DFT results

compound	space group	system	theory	calculated bandgap [eV]
SrZrN₂	R3̄m	-	HSE06	1.2
ordered In₀.₈Al₀.₂N	Imm2	+1.2% uniaxial strain parallel to [010]	B1WC	1.0